Calculated properties

antipolar Pbca-ZrO2 with 6.25% of the host cations replaced by germanium, epitaxial constraint: polar phase (001), biaxial strain +1%, orientation of lowest energy for this phase, 1 SQS, Zr30Ge2O64 by r2SCAN+rVV10 → mean net Bader charge of Ge 2.48 e, mean net Bader charge of Zr 2.69 e, mean net Bader charge of O -1.34 e
the gas-phase dissociation ZrF2(OH)2 → ZrF2(OH) + OH by r2SCAN-D4//ωB97X-D3(BJ) (remark: not checked against measurements) → ΔE_diss(0 K) 5.36 eV